## ordered InP0.5Sb0.5 (space group P-4m2)
vdW-DF-cx results
formation energy from the elements: -0.08 eV atom⁻¹